Computed values

2H-aluminium nitride, Sr_Al defect, charge -1, defect conc. 1E20 cm-3, w/o free-carrier scattering
functional: PBEsol (partly with r²SCAN force constants) + T-matrix and Boltzmann transport
remark: the same calculation in r2SCAN missed its lab check on dopants that give free carriers
average defect scattering rate of 2 THz phonons from mass contrast alone: 0.86 ns⁻¹
average defect scattering rate of 3 THz phonons from mass contrast alone: 6.6 ns⁻¹
average defect scattering rate of 4 THz phonons from mass contrast alone: 43 ns⁻¹
average defect scattering rate of 6 THz phonons from mass contrast alone: 150 ns⁻¹
average defect scattering rate of 8 THz phonons from mass contrast alone: 63 ns⁻¹
average defect scattering rate of 12 THz phonons from mass contrast alone: 57 ns⁻¹

Rh (Fm-3m), Br trapped at a vacancy, Br next to 12 Rh
functional: PBEsol on rescaled r²SCAN geometries
remark: not checked against measurements; the small cell strains the interstitial, raising its energy
vacancy trapping energy of interstitial bromine neglecting zero-point energy (positive when trapping is favorable): 6.47 eV
vacancy trap binding energy for the bromine interstitial (attraction positive, r2SCAN ZPVE included): 6.51 eV

fluorinated anatase TiO₂ (101) slab with 10.3 F atoms per square nanometre, reaction Ti(CH3)* + 3 F* → Ti vacancy + TiF3(CH3)(g) at a top Ti atom (originally bonded to 4 O and 2 F), 1.16 nm² slab cell
functional: HSE06-D3(BJ)//r²SCAN+rVV10
remark: not checked against measurements; a state may be metastable
ΔE_des of the etch product: 3.81 eV

initially bare Cu(110), after adsorbing 5.6 F per nm², removal of one surface atom as CuF2(g), 0.72 nm² cell
functional: r²SCAN+rVV10
remark: not checked against measurements; an upper bound
energy of removal at the most favourable site found, using surface ligands where any are needed: 4.55 eV

β-Ga₂O₃ (space group C2/m) doped with 3.2×10²¹ cm⁻³ Cl (5.56% substitution on the O sublattice), periodic array of neutral dopants, site beside 3 Ga (1 of them tetrahedral), at the undoped r2SCAN lattice, no spin-orbit coupling
functional: r²SCAN
remark: the same calculation in HSE06 missed its lab check
theoretical change in E_g on adding as many electrons to the undoped host in jellium: -0.043 eV
absorption-edge blueshift for the pristine host with as many added electrons and a uniform compensating background: 1.880 eV
optical effective mass m*_opt of the dopant-free host with as many extra electrons and a uniform neutralizing background: 0.591 m_0
bare plasma frequency ω_p of the dopant-free host with equally many electrons in jellium: 2.72 eV

2H-molybdenum(IV) telluride, C_Te defect
functional: r²SCAN+rVV10 with HSE06 band edges
acceptor level (-1/0) above E_v: 0.97 eV
acceptor level (-1/0) below E_c: 0.22 eV

B2 CaTl, r2SCAN-relaxed structure
functional: HSE
ballistic-limit conductance per cross-sectional area, current crossing the (001) plane: 0.548 ×10¹⁵ S/m²
ballistic-limit conductance per cross-sectional area, current crossing the (110) plane: 0.665 ×10¹⁵ S/m²
ballistic-limit conductance per cross-sectional area, current crossing the (111) plane: 0.736 ×10¹⁵ S/m²

GeSi₃ (P-4m2), Ca_Ge defect, ordered phase of the alloy
functional: HSE
remark: this charge state isn't settled
shortest Ca–Si bond length, q = +1: 2.83 Å
displacement of Ca from the lattice site in charge state +1: 1.02 Å
shortest Ca–Si bond length, q = 0: 2.84 Å
displacement of Ca from the lattice site in charge state 0: 1.06 Å
shortest Ca–Si bond length, q = -1: 2.83 Å
displacement of Ca from the lattice site in charge state -1: 1.01 Å

bare W(110), (cyclopentadienyl)tris(dimethylamido)hafnium adsorbed on a full inhibitor layer of isopropanol (bound by iPrOH → C3H7O* + ½ H2; 4.0 per nm²), 1.48 nm² cell, gas at 10 Pa
functional: transition-state theory on optB88-vdW//r²SCAN+rVV10
remark: not checked against measurements; with estimated vibrations
log10 of the equilibrium site occupancy (fraction of sites) by the intact molecule at 250 °C, neglecting reactions: -6.9

H-covered Si₀.₅Ge₀.₅(100)-(2×1) in which both atoms of every dimer carry one H each, reaction Ge-H* + SiH2Cl2 → Ge-SiH2Cl* + HCl, in-plane cell area 1.22 nm²
functional: HSE06-D3(BJ)//r²SCAN+rVV10
remark: not checked against measurements; one random arrangement of the alloy
reaction energy from the separated reactants to the adsorbed products: 0.10 eV
ΔE_rxn (separated reactants → separated products): 0.32 eV
product desorption energy: 0.22 eV

[Ru(H₂P₂O₇)(H₂O)₅]⁺ in aqueous solution, octahedral, doublet, ligand bound by 1 phosphoryl O, protonated at phosphoryl O ×2; ligand, in any protonation state: pyrophosphate
functional: ωB97M-V/SMD//B3LYP-D4 with no outer waters
IAO net charge q(Ru): 1.42 e
IAO fragment charge of the H₂P₂O₇ ligand: -1.35 e
IAO group charge averaged over the water ligands: 0.19 e
IAO charge on the most positive H: 0.452 e
Ru atomic spin density: 0.92

polar o-HfO₂ co-doped on the cation sublattice with Gd (6.25%) and Nb (6.25%), stress-free, Hf₂₈Gd₂Nb₂O₆₄ SQS supercell, one configuration
functional: GGA-PBEsol
remark: not checked against measurements
lattice parameter a: 5.241 Å
lattice constant b: 5.036 Å
c lattice parameter: 5.058 Å

dissociative electron attachment to gas-phase CoBr₂ yielding Br⁻ and CoBr
functional: ωB97M-V//ωB97X-D3(BJ)
remark: not checked against measurements
reaction threshold energy from thermochemistry at 0 K: 0.21 eV

alpha-quartz silicon(IV) oxide, Sn_Si-V_O pair, net magnetization 1 μB (q = -1), 0 μB (q = -2)
functional: HISS
remark: the same atoms are lower as another defect; this method missed its lab check
double acceptor level (-2/-1) above E_v: 7.97 eV
double acceptor level (-2/-1) below E_c: 1.00 eV

a-Si₃N₄ surface bearing 4.3 NH₂ groups and 4.3 NH groups per nm², reaction N-H* + Hf(OiPr)4 → N-Hf(OiPr)3* + iPrOH (Hf(OiPr)4 = tetraisopropoxohafnium) at a full inhibitor layer of acetic acid (bound by AcOH + NH2* → C2H3O2* + NH3; 4.3 per nm²), in-plane cell area 1.16 nm²
functional: r²SCAN+rVV10
remark: not checked against measurements; its edge-sharing tetrahedra may be unusually reactive; one patch of a glass that a learned potential made; the slab has a lower form
transition-state energy relative to the separated reactants: 0.48 eV
shift of the transition-state energy by the inhibitor, inhibited less uninhibited surface, each at its best site: 1.67 eV
reaction energy from the separated reactants to the adsorbed products: 0.08 eV
ΔE_rxn (separated reactants → separated products): 0.16 eV

a-InGaZnO₄ at a low density of 4.75 g/cm³, Zn atom (neighbours O at 1.81, 1.91 and 2.06 Å; nearest metal In at 2.82 Å; 4.38 Å from the defect) at an O vacancy holding one H (charge 0; as H on metal; the missing O was bonded to 2 In, 1 Ga and 1 Zn; nearest metals Zn at 2.0 Å, Ga at 2.2 Å, In at 2.6 Å, In at 2.9 Å and Ga at 3.2 Å)
functional: LAK on r²SCAN geometries
remark: a learned potential made the glass; this form is never the stable one in HSE06
local s spin magnetization inside the PAW sphere: 0.003 electrons
α minus β p-electron population in the atom's PAW sphere: 0.002 electrons
on-site d spin population (PAW sphere): 0.000 electrons

gas-phase electron-impact dissociative ionization e + SiHClI₂ → SiHI₂⁺ + Cl + 2e
functional: r²SCAN-D4//ωB97X-D3(BJ)
remark: not checked against measurements
reaction threshold energy from thermochemistry at 0 K: 11.81 eV

amorphous SiO₂ layer between (110)-oriented molybdenum electrodes with an additional 1.8 oxygen atoms per square nanometre, O atom (bonded to 1 Si at 1.65 Å and 3 Mo at 2.17 to 2.44 Å; 1.5 Å into the amorphous SiO2 from the electrode's outer plane) in a stack
functional: r²SCAN ΔSCF
remark: atoms' shifts narrowly missed their lab check; one small model of the interface; the stack has a lower, rebuilt form; the oxide's binding energies are probably too high
binding energy of the oxygen 1s core level from the Fermi energy, calibrated using one experimental line: 531.65 eV

the gas-phase reaction Al(CH3CH(CH3)O)(CH3)2 + SiH(OSiH3)3 → Al(Si(OSiH3)3)(CH3CH(CH3)O)(CH3) + CH4, second reactant: a molecular model of a hydride; surface modeled: silica
functional: PW6B95-D3(BJ)//ωB97X-D3(BJ)
remark: not checked against measurements; another of the model's groups binds in the highest saddle, which may lie too low
singlet TS enthalpy relative to isolated reactants (T = 298 K): 123.6 kJ mol⁻¹

ionization of [Hf(C₂H₃O₂)(OH)₃(H₂O)₂] in water to its conjugate base [Hf(C₂H₃O₂)(OH)₄(H₂O)]⁻ and H⁺, ligand, in any protonation state: acetate
functional: DLPNO-CCSD(T)/CBS//B3LYP-D4 plus ωB97M-V/SMD solvation with no outer waters and a literature proton hydration energy
remark: the same calculation in ωB97M-V/SMD missed its lab check; the method's mean absolute error on like measurements is 4.4 log units
pKa (25 °C): 8.1

amorphous HfO2 with 6.7 OH per nm², reaction O-H* + Hf(MeCp)2Me2 → O-Hf(MeCp)2Me* + CH4 (Hf(MeCp)2Me2 = dimethylbis(methylcyclopentadienyl)hafnium) at a full inhibitor layer of bis(dimethylamino)dimethylsilane (bound by SiMe2(NMe2)2 + H* → SiC4H12N* + C2H7N; 1.7 per nm²), 1.19 nm² cell, gas at 10 Pa
functional: transition-state theory on optB88-vdW//r²SCAN+rVV10
remark: not checked against measurements; crowded by its periodic images; one patch of a glass that a learned potential made; with estimated vibrations
activation energy for reaction out of the adsorbed state from the Arrhenius equation at 250 °C: 1.73 eV
log10[k(250 °C)/s⁻¹] for the adsorbed precursor state reacting: -5.4

zinc-blende gallium(III) antimonide, Al_Ga defect, neutral defects at 1e20 cm⁻³
functional: r²SCAN + T-matrix and Boltzmann transport
remark: this method missed its lab check
lattice thermal conductivity κ_L at 300 K in the mass-only approximation for defect scattering: 33.1 W/m·K
κ_L (300 K, defect IFC perturbation only): 35.8 W/m·K

phosphorus–indium neutral-atom pair in isolation, lowest state found, E(AB) − E(A) − E(B)
functional: scalar-relativistic CCSD(T)
remark: not checked against measurements
potential energy of interaction with the atoms 1.2 Å apart: 46.93 eV
potential energy of interaction with the atoms 1.3 Å apart: 30.95 eV
potential energy of interaction with the atoms 1.4 Å apart: 20.26 eV
potential energy of interaction with the atoms 1.5 Å apart: 12.96 eV
potential energy of interaction with the atoms 1.6 Å apart: 7.949 eV
potential energy of interaction with the atoms 1.8 Å apart: 2.283 eV

gas-phase reaction WI3 → WI2 + I
functional: a collision-limit estimate on r²SCAN-D4//PBE0-D3(BJ) with Lindemann falloff
remark: not checked against measurements
log k upper limit (base 10, k in s⁻¹) at 300 °C and 100 Pa N₂: -13.5

amorphous InGaZnO₄ capped with amorphous SiO₂ (model no. 2), O atom (bonded to 1 Si at 1.65 Å and 2 Zn at 1.87 to 2.08 Å; 0.1 Å into the amorphous InGaZnO4 from the interface) in a stack
functional: r²SCAN ΔSCF on HSE06 geometries
remark: atoms' shifts narrowly missed their lab check; one small model of the interface
O 1s core-electron binding energy shift (ΔCEBE), with the a-InGaZnO₄ interior average set to zero: 1.45 eV

Al(C₂H₅)₃Cl* + Ti(CH₃)Cl₂* → Al(C₂H₅)₂Cl* + Ti(C₂H₅)(CH₃)Cl₂* on Al₃Ti(110) (Al termination)
functional: rev-vdW-DF2
remark: this method missed its lab check; the saddle is only one stage's, and another may be higher; the barrier may be too low, as DFT didn't follow the whole path; DFT didn't follow the whole path
activation energy relative to the separately adsorbed reactants: 0.44 eV

the gas-phase reaction Ru(CO)4(SMe2) → Ru(CO)3(SMe2) + CO
functional: CCSD(T)//PBE0-D3(BJ)
BDE at 298 K: 108.6 kJ mol⁻¹

bixbyite In2O3 (Ia-3), C on O's site next to a vacancy of O, charge +1, spin 1/2, about C1 symmetry
functional: HSE
remark: this charge is never the stable one
summed spin population Σρ(C): 0.74 electrons
summed spin population Σρ(In): 0.05 electrons
summed spin population Σρ(O): 0.21 electrons

amorphous Ga-Zn oxide (Ga:Zn = 5:1), O atom (bonded to 2 Ga and 1 Zn; 3.75 Å from the defect) at an O vacancy holding one H (charge +1; as H on metal; the missing O was bonded to 3 Ga; nearest metals Ga at 1.7 Å, Ga at 1.8 Å, Ga at 2.2 Å, Ga at 3.5 Å and Ga at 3.5 Å)
functional: r²SCAN
remark: such values missed their lab check; a learned potential made the glass
¹⁷O QCC (C_Q): 5.22 MHz
η_Q: 0.25

CH₃CH₂CH₃(ads) on Al₃Ta(110) with Al termination
functional: rev-vdW-DF2
remark: this method missed its lab check on binding energies
ΔG_ads (harmonic approximation, 200 °C, 10 Pa): 0.77 eV
ΔG_ads (harmonic approximation, 300 °C, 10 Pa): 0.97 eV
ΔG_ads (harmonic approximation, 400 °C, 10 Pa): 1.18 eV

HCHO adsorption complex on clean Mo(110), coverage 0.89 × 10¹⁴ cm⁻², molecular state
functional: r²SCAN+rVV10
Bader charge on the adsorbate (net, positive for electron loss): -1.04 e
work function change upon adsorption: -0.19 eV

the bcc Mo(110) / about 10 Å of melt-quenched Ta3SiN2 / bcc Mo(110) junction, mean of 3 small samples, listed from the bottom up, close-packed rows parallel
functional: r²SCAN
remark: this method missed its lab check; a learned potential made the glass
rigid work of separation at the weakest rigid cut: 4.63 J/m²
relaxed W_sep at the weakest rigid cut: 3.23 J/m²